CaY4BiSe4 (space group I4/m) was studied in r²SCAN+rVV10, where its net magnetization equals 0.0 Bohr magnetons per atom.
B3P2S (space group No. 166) was studied in HSE06+D3, where its net magnetization equals 0.0 Bohr magnetons per atom.
Within r²SCAN, Li2NiSnO4 (space group No. 10) is found to have a net magnetization of 0.0 Bohr magnetons per atom.
Within PBEsol, K6Ca4Mn10Sn3Sb7 (space group No. 99) is found to have a net magnetization of 0.0 Bohr magnetons per atom.
Within r²SCAN+rVV10, Tl4Si2Te5Se (space group P21) is found to have a net magnetization of 0.0 Bohr magnetons per atom.
CaHfZrN3 (space group No. 156) was studied in PBEsol, where its net magnetization equals 0.0 Bohr magnetons per atom.
Within r²SCAN, BaLa4Ti4O15 (space group No. 147) is found to have a net magnetization of 0.0 Bohr magnetons per atom.
Li4TeO5 (space group No. 87) was studied in r²SCAN, where its net magnetization equals 0.0 Bohr magnetons per atom.